Be4HfN4 [R3m], neutral N vacancy, N-rich / DFT (r2SCAN) / defect formation enthalpy ΔH_f: 4.08 eV
BiNaSeTe [R3m], Vac_{Bi}^×, under bismuth-rich conditions / r2SCAN+rVV10 / defect formation enthalpy ΔH_f: 3.06 eV
AcKTe2 [R-3m], Vac_{Te}^×, under tellurium-rich conditions / r2SCAN+rVV10 / defect formation enthalpy ΔH_f: 4.59 eV
InO3Y [Pnma], Vac_{O}^×, under oxygen-rich conditions / hybrid DFT (HSE06) / defect formation enthalpy ΔH_f: 4.40 eV